First-principles data

At the r2SCAN meta-GGA level, Hf3Nb5N8 [Pmm2] shows a DOS within ~0.4 eV of EF of 0.291 states/eV per atom.
According to r²SCAN+D3(BJ), AgAl [P-6m2, hexagonal] (under -0.8% of biaxial strain in the (0001) plane) has a DOS within ~0.4 eV of EF of 0.226 states/eV per atom.
At the optB88-vdW level, Hf3Si2 [P4/mbm, tetragonal] shows a DOS within ~0.4 eV of EF of 0.674 states/eV per atom.
According to GGA-PBEsol, RhCuAl2 [Pmm2, orthorhombic] has a DOS within ~0.4 eV of EF of 0.305 states/eV per atom.
According to GGA-PBE, zirconium replacing scandium in ScTaB4 [Pmmm, orthorhombic] (1 in 4) has a DOS within ~0.4 eV of EF of 0.146 states/eV per atom.
According to vdW-DF-cx, aluminum replacing chromium in Cr2SiTe6 [P-3m1, trigonal] (12.5% Al) has a DOS within ~0.4 eV of EF of 0.521 states/eV per atom, a spin polarisation in the vicinity of the Fermi level of 30.47 %, a net magnetic moment of the simulation cell (spin only) of 16.79 Bohr magnetons and a maximum spin magnetic moment on a single atom of 2.968 Bohr magnetons.
According to GGA-PBE, NbWTe4 [P-6m2, hexagonal] has a DOS within ~0.4 eV of EF of 0.459 states/eV per atom.
At the GGA-PBEsol level, zinc replacing aluminum (next to 2 Al and 1 In) in La2Al3In [Pmm2, orthorhombic] (4.17% Zn) shows a DOS within ~0.4 eV of EF of 0.578 states/eV per atom.
According to TPSS, gallium replacing platinum (site 5 of 5) in Pt10In2AsP [Pmmm, orthorhombic] (10% Ga) has a DOS within ~0.4 eV of EF of 0.345 states/eV per atom.
According to optB86b-vdW, gold replacing silver in γ-CuTi-type ZrAg (1 in 16) has a DOS within ~0.4 eV of EF of 0.564 states/eV per atom.
According to GGA-PBEsol, a 2D slab of Fe3NiI4Br4 has a DOS within ~0.4 eV of EF of 0.841 states/eV per atom, a spin polarisation in the vicinity of the Fermi level of -82.05 % and a maximum spin magnetic moment on a single atom of 3.341 Bohr magnetons.
At the GGA-PBEsol level, neutral carbon at an interstitial site in LaPd2Zn [P6_3/mmc, hexagonal] (32-atom cell) shows a DOS within ~0.4 eV of EF of 0.453 states/eV per atom.
According to r2SCAN meta-GGA, a neutral molybdenum vacancy (site 2 of 3) in TiMo3CN3 [P3m1, trigonal] (32-atom cell) has a DOS within ~0.4 eV of EF of 0.425 states/eV per atom.
At the optB88-vdW level, a neutral Si-on-As antisite in ZnSiAsSb [R3m] (28-atom cell) shows a DOS within ~0.4 eV of EF of 0.140 states/eV per atom.
According to WC, BaCaMg2Zn2 [Amm2, orthorhombic] has a DOS within ~0.4 eV of EF of 0.657 states/eV per atom.
At the DFT-LDA level, a neutral tungsten self-interstitial in W3VS8 [Pmm2, orthorhombic] (24-atom cell) (remark: doubtful: the cells may differ in a second way, such as a distortion that only some of them made, so their differences needn't come from the stated change) shows a DOS within ~0.4 eV of EF of 0.196 states/eV per atom.